Simulation summary

We ran a learned potential, harmonic, on a structure that the potential relaxed and DFT didn't on tetragonal Cs2PdCl2F3 [I4/mmm, tetragonal] and found that its lowest optical phonon at Γ (negative if imaginary) by a learned potential is 2 cm⁻¹, its highest phonon at Γ without the LO shift by a learned potential is 601 cm⁻¹, its lowest phonon among the waves that double the cell (negative if imaginary) by a learned potential is -21 cm⁻¹, its most imaginary phonon (negative, or 0 if there is none) by a learned potential is -21 cm⁻¹ and its top of the phonon spectrum by a learned potential is 616 cm⁻¹. When orthorhombic RbBiF6 [Pmn21, orthorhombic] is calculated with a learned potential, harmonic, on a structure that the potential relaxed and DFT didn't, the lowest optical phonon at Γ (negative if imaginary) by a learned potential is -8 cm⁻¹, the highest phonon at Γ without the LO shift by a learned potential is 612 cm⁻¹, the lowest phonon among the waves that double the cell (negative if imaginary) by a learned potential is -28 cm⁻¹, the most imaginary phonon (negative, or 0 if there is none) by a learned potential is -28 cm⁻¹ and the top of the phonon spectrum by a learned potential is 633 cm⁻¹. When monoclinic KNaI2O6 [Pc, monoclinic] (element: K) is calculated with a learned potential, harmonic, on a structure that the potential relaxed and DFT didn't, the lowest optical phonon at Γ (negative if imaginary) by a learned potential is 7 cm⁻¹, the highest phonon at Γ without the LO shift by a learned potential is 826 cm⁻¹, the lowest phonon among the waves that double the cell (negative if imaginary) by a learned potential is -10 cm⁻¹ and the top of the phonon spectrum by a learned potential is 853 cm⁻¹. When orthorhombic RbTlP2Se6 [Imm2, orthorhombic] (element: Tl) is calculated with a learned potential, harmonic, on a structure that the potential relaxed and DFT didn't, the lowest optical phonon at Γ (negative if imaginary) by a learned potential is 25 cm⁻¹, the highest phonon at Γ without the LO shift by a learned potential is 511 cm⁻¹, the lowest phonon among the waves that double the cell (negative if imaginary) by a learned potential is 5 cm⁻¹, the most imaginary phonon (negative, or 0 if there is none) by a learned potential is 0 cm⁻¹, the top of the phonon spectrum by a learned potential is 523 cm⁻¹ and the mean phonon frequency by a learned potential is 162 cm⁻¹. When Na2PtTe [Cmcm] (element: Na) is calculated with PET-OMAD, harmonic (on a structure that the potential relaxed and DFT didn't), the lowest optical phonon at Γ (negative if imaginary) by a learned potential is 61 cm⁻¹, the highest phonon at Γ without the LO shift by a learned potential is 215 cm⁻¹, the lowest phonon among the waves that double the cell (negative if imaginary) by a learned potential is 25 cm⁻¹, the most imaginary phonon (negative, or 0 if there is none) by a learned potential is 0 cm⁻¹, the top of the phonon spectrum by a learned potential is 218 cm⁻¹ and the mean phonon frequency by a learned potential is 121 cm⁻¹. We ran a learned potential, harmonic, on a structure that the potential relaxed and DFT didn't on rhombohedral NaNbN2 [R-3m, rhombohedral] and found that its lowest optical phonon at Γ (negative if imaginary) by a learned potential is -137 cm⁻¹, its highest phonon at Γ without the LO shift by a learned potential is 658 cm⁻¹, its lowest phonon among the waves that double the cell (negative if imaginary) by a learned potential is -155 cm⁻¹, its most imaginary phonon (negative, or 0 if there is none) by a learned potential is -155 cm⁻¹ and its top of the phonon spectrum by a learned potential is 730 cm⁻¹. We ran a learned potential, harmonic, on a structure that the potential relaxed and DFT didn't on orthorhombic NaCa4B3O9 [Ama2, orthorhombic] and found that its lowest optical phonon at Γ (negative if imaginary) by a learned potential is -84 cm⁻¹, its highest phonon at Γ without the LO shift by a learned potential is 1336 cm⁻¹, its lowest phonon among the waves that double the cell (negative if imaginary) by a learned potential is -96 cm⁻¹, its most imaginary phonon (negative, or 0 if there is none) by a learned potential is -96 cm⁻¹ and its top of the phonon spectrum by a learned potential is 1402 cm⁻¹. When tetragonal PtBeZn [P4/nmm, tetragonal] (element: Be) is calculated with a learned potential, harmonic, on a structure that the potential relaxed and DFT didn't, the lowest optical phonon at Γ (negative if imaginary) by a learned potential is 80 cm⁻¹, the highest phonon at Γ without the LO shift by a learned potential is 544 cm⁻¹, the lowest phonon among the waves that double the cell (negative if imaginary) by a learned potential is 42 cm⁻¹, the most imaginary phonon (negative, or 0 if there is none) by a learned potential is -25 cm⁻¹ and the top of the phonon spectrum by a learned potential is 546 cm⁻¹.